Calculated properties

NaSr3N (space group No. 194) by r2SCAN → intraband plasma energy at the r2SCAN level 2.99 eV, r2SCAN resistivity of a square wire of width 8 nm at 300 K 38.1 μΩ-cm, phonon contribution to the resistivity at 77 K (Ziman formula, r2SCAN meta-GGA) 3.45 μΩ-cm, r2SCAN relative temperature coefficient of the electron-phonon resistivity, d(ln ρ)/dT, at 300 K 0.36 % per K, τ_Drude (300 K, r2SCAN) 30.4 fs, ratio of the largest to the smallest principal resistivity 2.01
Ti2SbP (space group P63/mmc) by r2SCAN → intraband plasma energy at the r2SCAN level 2.26 eV, r2SCAN resistivity of a square wire of width 8 nm at 300 K 64.2 μΩ-cm, phonon contribution to the resistivity at 77 K (Ziman formula, r2SCAN meta-GGA) 2.88 μΩ-cm, r2SCAN relative temperature coefficient of the electron-phonon resistivity, d(ln ρ)/dT, at 300 K 0.40 % per K, τ_Drude (300 K, r2SCAN) 30.5 fs, ρ_max/ρ_min over crystal directions in r2SCAN 1.26
rock-salt LaS (space group Fm-3m) by r2SCAN → intraband plasma energy at the r2SCAN level 5.82 eV, r2SCAN resistivity of a square wire of width 8 nm at 300 K 29.2 μΩ-cm, ρph(77 K) from Ziman's resistivity formula 3.03 μΩ-cm, r2SCAN relative temperature coefficient of the electron-phonon resistivity, d(ln ρ)/dT, at 300 K 0.36 % per K, τ_Drude (300 K, r2SCAN) 8.4 fs, ρ_max/ρ_min over crystal directions in r2SCAN 1
heazlewoodite-type Ni3Se2 by r2SCAN → intraband plasma energy at the r2SCAN level 3.29 eV, r2SCAN resistivity of a square wire of width 8 nm at 300 K 34.9 μΩ-cm, phonon contribution to the resistivity at 77 K (Ziman formula, r2SCAN meta-GGA) 2.17 μΩ-cm, r2SCAN relative temperature coefficient of the electron-phonon resistivity, d(ln ρ)/dT, at 300 K 0.37 % per K, τ_Drude (300 K, r2SCAN) 27.0 fs, ratio of the largest to the smallest principal resistivity 1.12
TaBeB (space group No. 109) by r2SCAN → intraband plasma energy at the r2SCAN level 2.19 eV, r2SCAN resistivity of a square wire of width 8 nm at 300 K 76.5 μΩ-cm, phonon contribution to the resistivity at 77 K (Ziman formula, r2SCAN meta-GGA) 0.99 μΩ-cm, temperature coefficient of the phonon-limited resistivity at 300 K 0.46 % per K, τ_Drude (300 K, r2SCAN) 98.2 fs, ρ_max/ρ_min over crystal directions in r2SCAN 1.12
YbRu2P2 (space group No. 139) by r2SCAN → intraband plasma energy at the r2SCAN level 3.71 eV, r2SCAN resistivity of a square wire of width 8 nm at 300 K 20.9 μΩ-cm, phonon contribution to the resistivity at 77 K (Ziman formula, r2SCAN meta-GGA) 1.36 μΩ-cm, r2SCAN relative temperature coefficient of the electron-phonon resistivity, d(ln ρ)/dT, at 300 K 0.39 % per K, τ_Drude (300 K, r2SCAN) 31.4 fs, ρ_max/ρ_min over crystal directions in r2SCAN 1.67
CeRuPN (space group No. 129) by r2SCAN → intraband plasma energy at the r2SCAN level 2.47 eV, r2SCAN resistivity of a square wire of width 8 nm at 300 K 44.1 μΩ-cm, phonon contribution to the resistivity at 77 K (Ziman formula, r2SCAN meta-GGA) 4.75 μΩ-cm, r2SCAN relative temperature coefficient of the electron-phonon resistivity, d(ln ρ)/dT, at 300 K 0.39 % per K, τ_Drude (300 K, r2SCAN) 22.3 fs, ratio of the largest to the smallest principal resistivity 11.98
LiCuP (space group No. 129) by r2SCAN → intraband plasma energy at the r2SCAN level 5.05 eV, r2SCAN resistivity of a square wire of width 8 nm at 300 K 22.3 μΩ-cm, phonon contribution to the resistivity at 77 K (Ziman formula, r2SCAN meta-GGA) 1.37 μΩ-cm, temperature coefficient of the phonon-limited resistivity at 300 K 0.394 % per K, τ_Drude (300 K, r2SCAN) 14.7 fs, ρ_max/ρ_min over crystal directions in r2SCAN 2.55
Lu3AlN (space group No. 221) by r2SCAN → intraband plasma energy at the r2SCAN level 3.47 eV, r2SCAN resistivity of a square wire of width 8 nm at 300 K 57.6 μΩ-cm, phonon contribution to the resistivity at 77 K (Ziman formula, r2SCAN meta-GGA) 4.03 μΩ-cm, r2SCAN relative temperature coefficient of the electron-phonon resistivity, d(ln ρ)/dT, at 300 K 0.37 % per K, τ_Drude(300 K) 16.8 fs, ρ_max/ρ_min over crystal directions in r2SCAN 1
Sr3Al2Si2 (space group No. 71) by r2SCAN → intraband plasma energy at the r2SCAN level 2.34 eV, r2SCAN resistivity of a square wire of width 8 nm at 300 K 49.2 μΩ-cm, phonon contribution to the resistivity at 77 K (Ziman formula, r2SCAN meta-GGA) 7.94 μΩ-cm, r2SCAN relative temperature coefficient of the electron-phonon resistivity, d(ln ρ)/dT, at 300 K 0.37 % per K, τ_Drude (300 K, r2SCAN) 15.9 fs, ratio of the largest to the smallest principal resistivity 16.55
RbPd2As2 (space group No. 63) by r2SCAN → intraband plasma energy at the r2SCAN level 3.22 eV, r2SCAN resistivity of a square wire of width 8 nm at 300 K 36.1 μΩ-cm, phonon contribution to the resistivity at 77 K (Ziman formula, r2SCAN meta-GGA) 9.80 μΩ-cm, r2SCAN relative temperature coefficient of the electron-phonon resistivity, d(ln ρ)/dT, at 300 K 0.35 % per K, τ_Drude (300 K, r2SCAN) 9.2 fs, ratio of the largest to the smallest principal resistivity 40.49
CaPd5 (space group No. 191) by r2SCAN → intraband plasma energy at the r2SCAN level 5.02 eV, r2SCAN resistivity of a square wire of width 8 nm at 300 K 22.7 μΩ-cm, phonon contribution to the resistivity at 77 K (Ziman formula, r2SCAN meta-GGA) 4.10 μΩ-cm, r2SCAN relative temperature coefficient of the electron-phonon resistivity, d(ln ρ)/dT, at 300 K 0.35 % per K, τ_Drude(300 K) 9.5 fs, ρ_max/ρ_min over crystal directions in r2SCAN 1.35
Ca2RhH4 (space group No. 139) by r2SCAN → intraband plasma energy at the r2SCAN level 3.17 eV, r2SCAN resistivity of a square wire of width 8 nm at 300 K 45.2 μΩ-cm, phonon contribution to the resistivity at 77 K (Ziman formula, r2SCAN meta-GGA) 2.79 μΩ-cm, temperature coefficient of the phonon-limited resistivity at 300 K 0.483 % per K, τ_Drude (300 K, r2SCAN) 18.0 fs, ρ_max/ρ_min over crystal directions in r2SCAN 1.68
LaPd2In (space group No. 194) by r2SCAN → intraband plasma energy at the r2SCAN level 4.76 eV, r2SCAN resistivity of a square wire of width 8 nm at 300 K 27.8 μΩ-cm, phonon contribution to the resistivity at 77 K (Ziman formula, r2SCAN meta-GGA) 4.25 μΩ-cm, r2SCAN relative temperature coefficient of the electron-phonon resistivity, d(ln ρ)/dT, at 300 K 0.34 % per K, τ_Drude (300 K, r2SCAN) 10.8 fs, ratio of the largest to the smallest principal resistivity 2.57
NaCaCu2As2 (space group No. 164) by r2SCAN → intraband plasma energy at the r2SCAN level 3.93 eV, r2SCAN resistivity of a square wire of width 8 nm at 300 K 19.4 μΩ-cm, phonon contribution to the resistivity at 77 K (Ziman formula, r2SCAN meta-GGA) 1.96 μΩ-cm, r2SCAN relative temperature coefficient of the electron-phonon resistivity, d(ln ρ)/dT, at 300 K 0.369 % per K, τ_Drude (300 K, r2SCAN) 23.8 fs, ratio of the largest to the smallest principal resistivity 254.98
MoN (space group No. 194) by r2SCAN → intraband plasma energy at the r2SCAN level 6.83 eV, r2SCAN resistivity of a square wire of width 8 nm at 300 K 19.4 μΩ-cm, phonon contribution to the resistivity at 77 K (Ziman formula, r2SCAN meta-GGA) 2.17 μΩ-cm, r2SCAN relative temperature coefficient of the electron-phonon resistivity, d(ln ρ)/dT, at 300 K 0.41 % per K, τ_Drude (300 K, r2SCAN) 5.6 fs, ρ_max/ρ_min over crystal directions in r2SCAN 4.12
CaCoGeH (space group P4/nmm) by r2SCAN → intraband plasma energy at the r2SCAN level 2.77 eV, r2SCAN resistivity of a square wire of width 8 nm at 300 K 43.6 μΩ-cm, phonon contribution to the resistivity at 77 K (Ziman formula, r2SCAN meta-GGA) 4.34 μΩ-cm, r2SCAN relative temperature coefficient of the electron-phonon resistivity, d(ln ρ)/dT, at 300 K 0.38 % per K, τ_Drude(300 K) 21.4 fs, ρ_max/ρ_min over crystal directions in r2SCAN 1.63
perovskite CaPdH3 (space group Pm-3m) by r2SCAN → intraband plasma energy at the r2SCAN level 5.76 eV, r2SCAN resistivity of a square wire of width 8 nm at 300 K 8.5 μΩ-cm, phonon contribution to the resistivity at 77 K (Ziman formula, r2SCAN meta-GGA) 0.17 μΩ-cm, r2SCAN relative temperature coefficient of the electron-phonon resistivity, d(ln ρ)/dT, at 300 K 0.78 % per K, τ_Drude (300 K, r2SCAN) 34.4 fs, ρ_max/ρ_min over crystal directions in r2SCAN 1
antiperovskite La3InN (space group Pm-3m) by r2SCAN → intraband plasma energy at the r2SCAN level 3.08 eV, r2SCAN resistivity of a square wire of width 8 nm at 300 K 58.2 μΩ-cm, phonon contribution to the resistivity at 77 K (Ziman formula, r2SCAN meta-GGA) 6.86 μΩ-cm, r2SCAN relative temperature coefficient of the electron-phonon resistivity, d(ln ρ)/dT, at 300 K 0.37 % per K, τ_Drude (300 K, r2SCAN) 12.8 fs, ρ_max/ρ_min over crystal directions in r2SCAN 1
AuCu3-type LaPd3 by r2SCAN → intraband plasma energy at the r2SCAN level 4.61 eV, r2SCAN resistivity of a square wire of width 8 nm at 300 K 17.8 μΩ-cm, phonon contribution to the resistivity at 77 K (Ziman formula, r2SCAN meta-GGA) 1.54 μΩ-cm, r2SCAN relative temperature coefficient of the electron-phonon resistivity, d(ln ρ)/dT, at 300 K 0.35 % per K, τ_Drude(300 K) 29.5 fs, ρ_max/ρ_min over crystal directions in r2SCAN 1
Li4H (space group No. 166) by r2SCAN → intraband plasma energy at the r2SCAN level 5.50 eV, r2SCAN resistivity of a square wire of width 8 nm at 300 K 21.3 μΩ-cm, phonon contribution to the resistivity at 77 K (Ziman formula, r2SCAN meta-GGA) 1.41 μΩ-cm, r2SCAN relative temperature coefficient of the electron-phonon resistivity, d(ln ρ)/dT, at 300 K 0.412 % per K, τ_Drude (300 K, r2SCAN) 12.3 fs, ρ_max/ρ_min over crystal directions in r2SCAN 2.72
Ac3GaBr3 (space group No. 221) by r2SCAN → intraband plasma energy at the r2SCAN level 2.56 eV, r2SCAN resistivity of a square wire of width 8 nm at 300 K 101.1 μΩ-cm, ρph(77 K) from Ziman's resistivity formula 8.79 μΩ-cm, r2SCAN relative temperature coefficient of the electron-phonon resistivity, d(ln ρ)/dT, at 300 K 0.34 % per K, τ_Drude (300 K, r2SCAN) 17.5 fs, ρ_max/ρ_min over crystal directions in r2SCAN 1
L12 TiIr3 (space group Pm-3m) by r2SCAN → intraband plasma energy at the r2SCAN level 6.00 eV, r2SCAN resistivity of a square wire of width 8 nm at 300 K 24.9 μΩ-cm, phonon contribution to the resistivity at 77 K (Ziman formula, r2SCAN meta-GGA) 1.93 μΩ-cm, r2SCAN relative temperature coefficient of the electron-phonon resistivity, d(ln ρ)/dT, at 300 K 0.36 % per K, τ_Drude (300 K, r2SCAN) 10.3 fs, ρ_max/ρ_min over crystal directions in r2SCAN 1
WGe2 (space group No. 139) by r2SCAN → intraband plasma energy at the r2SCAN level 2.84 eV, r2SCAN resistivity of a square wire of width 8 nm at 300 K 36.1 μΩ-cm, phonon contribution to the resistivity at 77 K (Ziman formula, r2SCAN meta-GGA) 3.99 μΩ-cm, r2SCAN relative temperature coefficient of the electron-phonon resistivity, d(ln ρ)/dT, at 300 K 0.366 % per K, τ_Drude (300 K, r2SCAN) 21.9 fs, ρ_max/ρ_min over crystal directions in r2SCAN 1.62